(001) Y<sub>4</sub>N<sub>3</sub> surface [C2/m] by r2SCAN => surface energy σ 1.3 J m-2
(001) Fe<sub>3</sub>ZrGe<sub>2</sub> surface [Pmmn] by r2SCAN => surface energy σ 1.9 J m-2
Na2SrMnV2O8 [P21/c], (10-1) surface by r2SCAN+U => surface energy σ 0.8 J m-2
(100) Mn<sub>5</sub>Si surface [C2/m] by r2SCAN => surface energy σ 1.7 J m-2